Computed values

gas-phase reaction Ru(acac)3 + H2 → RuH(acac)2 + Hacac, acac: acetylacetonato by ωB97M-V//PBE0-D3(BJ) (remark: not checked against measurements) -> enthalpy of reaction at 298 K 100.4 kJ mol⁻¹, Gibbs free energy change of the reaction at 298 K and 1 bar 72 kJ mol⁻¹, Gibbs free energy change of the reaction at 500 K and 1 bar 51 kJ mol⁻¹, Gibbs free energy change of the reaction at 700 K and 1 bar 32 kJ mol⁻¹
triniobium aluminide (Pm3̄n), interstitial Cl atom by r2SCAN + defect scattering theory (remark: not checked against measurements; the lattice has imaginary phonons in one or more functionals; may not be converged with the cell's size; a host atom left its site as it relaxed; may depend on the cell's size; another form has nearly the same energy) -> residual resistivity per atomic percent in the dilute limit 59.5 μΩ cm per at.%
gas-phase dissociative ionization e⁻ + Hf(NMe2)3(OEt) → Hf(NMe2)2(OEt) + NMe2⁺ + 2 e⁻ by ωB97M-V//ωB97X-D3(BJ) (remark: not checked against measurements; a ground state's spin is unsure; the ion is taken intact, though it has a lower isomer) -> thermochemical threshold at 0 K 12.92 eV
α-quartz silica, substitutional P impurity at the O site, charge +1, spin 1, about C1 symmetry, nucleus: O with 2 Si at 1.59 to 1.62 Å, 3.09 Å from the atom with the most spin by HSE06 (remark: the ground state is unsure) -> oxygen-17 hyperfine interaction tensor eigenvalue closest to zero -0.10 MHz, ¹⁷O A-tensor eigenvalue of intermediate magnitude -0.79 MHz, oxygen-17 hyperfine interaction tensor eigenvalue farthest from zero -9.03 MHz, core-polarization contribution to the ¹⁷O isotropic hyperfine coupling constant 2.44 MHz
ruthenium (P6₃/mmc), isolated [101̄0] nanowire with a diameter of 0.47 nm, made, 6 atoms per repeat by r2SCAN (remark: magnetic here, unlike the bulk, perhaps spuriously) -> mean bond-length relaxation (d_relaxed − d_ideal)/d_ideal from the ideal cut -5.2 %, maximum transverse internuclear separation d_max in the wire 3.1 Å
complexation reaction [Ta(C₃H₂O₄)(OH)₃(H₂O)] + C₃H₄O₄ ⇌ [Ta(C₃H₂O₄)(C₃H₃O₄)(OH)₂(H₂O)] + H₂O in aqueous medium, ligand, in any protonation state: malonate by PBE0-D3(BJ)/SMD//B3LYP-D4 with no outer waters (remark: not checked against measurements, and ωB97M-V/SMD's mean absolute error on binding constants is 8.1 log units) -> log10(K_eq) at T = 25 °C -3.1
Si-substituted HfO₂ with the tetragonal P42/nmc structure and an Si cation fraction of 6.25%, clamped to the polar phase's (111) plane at 0% biaxial strain, in its own lowest orientation, one quasi-random Hf30Si2O64 cell by r2SCAN+rVV10 (remark: the tetragonal cell is distorted, and is tetragonal only on average) -> average Bader charge of Si 3.31 e, average Bader charge of Hf 2.74 e, average Bader charge of O -1.39 e
gas-phase ion-pair formation e⁻ + SnF4(NCMe) → SnF3(NCMe)⁺ + F⁻ + e⁻, NCMe: acetonitrile by PBE0-D3(BJ)//ωB97X-D3(BJ) (remark: not checked against measurements) -> thermochemical threshold at 0 K 8.75 eV
tantalum (Im3̄m), [11̄1] step on the (110) surface, unreconstructed, one layer high by LDA on rescaled PBEsol geometries (remark: not checked against measurements; not resolved from the numerical error) -> step-step repulsion strength A (energy per length A/w² at step spacing w) 434 meV Å
polar orthorhombic (Pca21) Hf₀.₅Zr₀.₅O₂ with Dy on 6.25% of the cation sites and compensating vacancies on 1.56% of the O sites, stress-free, one quasi-random Hf15Zr15Dy2O63 cell, lowest unconstrained path found for polarization reversal in 32 formula units by r2SCAN+rVV10 (remark: not checked against measurements) -> polarization switching barrier 41.4 meV per formula unit
In-Ga-Zn oxide (amorphous, 2:1:3 metal atomic ratio), O atom (bonded to 1 In, 1 Ga and 1 Zn; 2.94 Å from the defect) at an O vacancy holding one H (charge +1; as H on metal; the missing O was bonded to 1 In, 2 Ga and 1 Zn; nearest metals Ga at 1.8 Å, Zn at 2.0 Å, Ga at 2.3 Å, In at 2.6 Å and In at 3.3 Å) by r2SCAN (remark: not checked against measurements; a learned potential made the glass; without the cell's charged background, about 0.2 eV higher per unit of positive charge; with the core hole its sign may differ) -> O 1s binding energy shift in the initial-state approximation, relative to the O mean in the pristine film 0.07 eV, initial-state contribution to the O 1s binding energy shift, referenced to the same atom with no defect present -0.12 eV
gaseous ZrCl2(OEt), name: dichloro(ethoxo)zirconium by ωB97M-V//ωB97X-D3(BJ) -> Zr 4d weight in the excess-electron MO of the relaxed anion 59 %, Zr 5s weight in the excess-electron MO of the relaxed anion 38 %, rms radius of the added electron's orbital at the anion equilibrium geometry 2.0 Å
clean W(110), reaction HfCl4 → HfCl3* + Cl*, 1.13 nm² cell by RPBE//r2SCAN+rVV10 (remark: r2SCAN+rVV10 missed its lab check on barriers) -> activation barrier from the adsorbed state 0.49 eV, transition-state energy relative to the separated reactants -0.63 eV
gas-phase dissociative electron attachment e⁻ + IrMeF → IrF + CH3⁻ by ωB97M-V//ωB97X-D3(BJ) (remark: not checked against measurements; includes a large, rough spin-orbit shift; a ground state's spin is unsure) -> thermochemical threshold at 0 K 2.70 eV
amorphous InGaZnO₄ generated with a cooling rate of 270 K/ps, In atom (bonded to 6 O; 3.42 Å from the defect) at interstitial H (charge -1; as H on metal; nearest metals Zn at 1.7 Å, In at 1.8 Å, Zn at 2.9 Å, Ga at 3.2 Å and In at 3.4 Å) by LAK on r2SCAN geometries (remark: such values missed their lab check, which had only other elements; a learned potential made the glass; usually not the lowest form at this charge; includes a lasting rearrangement of the glass) -> ¹¹⁵In C_Q -181 MHz
rutile-type TiO₂ with 2 substitutional Al on the Ti sublattice and 1 vacancy on the O sublattice per 8-formula-unit cell, lowest arrangement found, (110) film at +1% biaxial strain, space group Cm, the ideal rutile cell's axes a ≤ b by PBEsol (remark: the same calculation in PBEsol on the r2SCAN+rVV10 structure missed its lab check) -> optical relative permittivity parallel to a 5.57, clamped-ion permittivity along the b axis 5.57, c-axis electronic dielectric constant 6.50